Calculated properties

An Al atom (bonded to 4 N at 1.89 to 1.92 Å; 3.7 Å from the defect's centre; 4.1 Å into the Al0.25Ga0.75N from the interface at the N face (000-1) of Al0.25Ga0.75N) at interstitial H (charge +1; 5.4 Å into the Al0.25Ga0.75N from the interface at the N face (000-1) of Al0.25Ga0.75N) in a stack of Al2O3/Al0.25Ga0.75N(0001) was studied in hybrid DFT (HSE06) (remark: one small model of the interface; the glass has partly ordered), where its intrinsic-atomic-orbital (IAO) charge of Al (ground state) equals 1.08 e.